InGaZnO₄ with an amorphous structure, O atom (of a hydroxyl; neighbours Zn at 2.07 Å (which has 5 O), In at 2.30 Å (5 O); H at 0.971 Å; 0.97 Å from the defect) at interstitial H (charge -1; as a hydroxyl; nearest metals Zn at 2.4 Å, Ga at 2.4 Å, Zn at 2.5 Å, In at 2.7 Å and In at 2.8 Å) by r²SCAN (remark: not checked against measurements; a learned potential made the glass; metals trap two of the electrons, and in HSE06 such forms are almost never as stable as charge +1; without the cell's charged background, about 0.2 eV higher per unit of positive charge; with the core hole its sign may differ) => O 1s binding energy shift in the initial-state approximation, relative to the O mean in the pristine film 0.26 eV, O 1s binding energy shift in the initial-state approximation, relative to the same atom without the defect -0.03 eV
amorphous InGaZnO_x (In/Ga/Zn molar ratio 1/1/4), O atom (bonded to 1 In and 3 Zn; 2.70 Å from the defect) at interstitial H (charge -1; as H on metal; nearest metals Zn at 1.7 Å, Zn at 1.8 Å, Zn at 2.4 Å, Zn at 2.6 Å and Zn at 2.6 Å) by r²SCAN (remark: not checked against measurements; a learned potential made the glass; usually not the lowest form at this charge; without the cell's charged background, about 0.2 eV higher per unit of positive charge; with the core hole its sign may differ) => O 1s binding energy shift in the initial-state approximation, relative to the O mean in the pristine film 0.19 eV, O 1s binding energy shift in the initial-state approximation, relative to the same atom without the defect -0.01 eV